Simulation summary

Task: estimate the DFT (PBEsol) result for VTi2SiC4 in P3m1 (-0.5% uniaxial strain along [11-20]).
Answer: calculated band gap 0.00 eV